DFT results

compound	space group	theory	bulk modulus B [GPa]
ordered Hf0.75Ti0.25RhSi	Cc, #9	PET-OMAD-S (machine-learned potential)	180